Computed values

Zr6CoAu2 (P-62m), 197Au Mössbauer resonance / DFT (r2SCAN) / quadrupole splitting (Au): 3.29 mm/s / field gradient Vzz (Au): 31.0 ×10²¹ V/m² / field gradient's asymmetry (Au): 0.00
Cu2CdGeTe2S2 (C2) / DFT (r2SCAN) / rms displacement at 298 K (S, a): 0.099 Å / rms displacement at 298 K (S, b): 0.102 Å / rms displacement at 298 K (S, c): 0.103 Å
Y3Pd2Si3 (Cmcm) / HSE06 with spin–orbit coupling / undoped Seebeck coefficient (c, 300 K): 1 μV/K / undoped Seebeck coefficient (c, 600 K): -1 μV/K / undoped Seebeck coefficient (c, 900 K): -2 μV/K
Na2MgPdH6 (P4/mmm) / DFT (r2SCAN) / daylight through a 10 nm film: 76 %